First-principles data

HSE run on O vacancy with added 2 F near the interface of SiO2 on the polar faces of 4H-SiC, depth 0.7 Å from interface 2 into amorphous SiO2, 4H-SiC C face (000-1) (remark: one site in one model; its depth differs with its charge; this method missed its lab check) finished: C-13 isotropic hyperfine constant (A_iso) on the maximum-spin atom, charge state -1 = 109.2 MHz
HSE run on carbon substituting for oxygen together with added hydrogen near the amorphous HfO2/amorphous InGaZnO4 interface, at a depth of 6.7 Å in amorphous InGaZnO4 from interface 1 (remark: one site in one model; the passivant doesn't stay bonded at the defect; this method missed its lab check) finished: C-13 isotropic hyperfine constant (A_iso) on the maximum-spin atom, charge state +2 = 49.1 MHz
HSE run on carbon substituting for oxygen together with added hydrogen near the amorphous Al2O3/amorphous InGaZnO4 interface, at a depth of 1.2 Å in amorphous InGaZnO4 from interface 1 (remark: one site in one model; its depth differs with its charge; this method missed its lab check) finished: C-13 isotropic hyperfine constant (A_iso) on the maximum-spin atom, charge state 0 = 74.9 MHz